Q: What does PET-MAD-S 1.6 (machine-learned potential) give for Sc2Ru3Ga (space group No. 65)?
A: The formation energy is -0.56 eV per atom.

Task: estimate the r²SCAN+rVV10 result for IrCo7 (space group Fm-3m).
Answer: formation energy -0.01 eV per atom

Q: What does HSE give for Cu2CrS4 (space group I-42m) (remark: doubtful: it includes the strain energy of another functional's geometry)?
A: The formation energy is -0.25 eV per atom.

Task: estimate the BLYP result for LuIrF6 (space group R-3).
Answer: formation energy -2.86 eV per atom

Q: What does GGA-PBEsol give for Sr5Se4Te (space group No. 71)?
A: The formation energy is -2.00 eV per atom.

Q: What does r²SCAN give for W2Ga (space group No. 140)?
A: The formation energy is 0.25 eV per atom.

Task: estimate the MACE-MPA-0 (machine-learned potential) result for PdNiSn4 (space group No. 123).
Answer: formation energy -0.27 eV per atom

Q: What does N12 give for Ga3Sb3Te4Se2 (space group P-1)?
A: The formation energy is -0.13 eV per atom.